DFT results

Within PBEsol, the (110) surface of Mg4ZnO5 (space group I4/m) (9.4 Å film) is found to have a surface energy of 1.71 J/m².
Within PBEsol, a (001)-oriented rutile RuO2 surface (6.2 Å film) is found to have a surface energy of 1.97 J/m².
Within r²SCAN, a (100)-oriented MgCd2Zn3O6 surface (space group C2, No. 5) (5.1 Å film) (remark: doubtful: it includes the strain energy of another functional's geometry) is found to have a surface energy of 1.03 J/m².
Within PET-OMAD-S (machine-learned potential), a (100)-oriented GeSi2C2Sn surface (space group I-4m2, No. 119) (5.3 Å film) is found to have a surface energy of 1.49 J/m².
Within PBE, a (11-20)-oriented ordered Mg0.5Zn0.5Se surface (space group P3m1, No. 156) (8.3 Å film) is found to have a surface energy of 0.34 J/m².
Within revPBE, a (010)-oriented BaAu2PbO4 surface (space group C2/m, No. 12) (5.7 Å film) (remark: doubtful: it includes the strain energy of another functional's geometry) is found to have a surface energy of 0.37 J/m².
a (10-10)-oriented wurtzite GaN surface (space group P63mc, No. 186) (5.5 Å film) was studied in SevenNet-l3i5 (machine-learned potential), where its surface energy equals 1.40 J/m².
Within PBE, a (0001)-oriented hexagonal Ni3Sn surface (8.5 Å film) is found to have a surface energy of 1.36 J/m².
The (11-20) surface of In4GaP5 (space group R3m) (4.2 Å film) was studied in SevenNet-0+D3(BJ) (machine-learned potential), where its surface energy equals 0.69 J/m².
a (11-20)-oriented SnCdTe2 surface (space group R-3m, No. 166) (8.7 Å film) was studied in WC (remark: doubtful: it includes the strain energy of another functional's geometry), where its surface energy equals 0.39 J/m².
Within LAK, a (0001)-oriented hexagonal CrSi2 surface (8.4 Å film) (remark: doubtful: it includes the strain energy of another functional's geometry) is found to have a surface energy of 1.92 J/m².
a (100)-oriented Sr2ZrTiO6 surface (space group I4/m, No. 87) (8.4 Å film) was studied in PBE+U (remark: doubtful: it includes the strain energy of another functional's geometry), where its surface energy equals 1.13 J/m².
Within PET-OMat-S (machine-learned potential), a (110)-oriented W6Mo surface (space group C2/m, No. 12) (8.6 Å film) is found to have a surface energy of 3.39 J/m².
a (001)-oriented MnP-type NiSi surface (8.5 Å film) was studied in SevenNet-0 (machine-learned potential), where its surface energy equals 1.45 J/m².
Within PBE, a (10-10)-oriented Li5Bi surface (space group R32, No. 155) (6.1 Å film) is found to have a surface energy of 0.36 J/m².
a (100)-oriented Si5C surface (space group Imm2, No. 44) (3.5 Å film) was studied in PBE (remark: doubtful: it includes the strain energy of another functional's geometry), where its surface energy equals 0.97 J/m².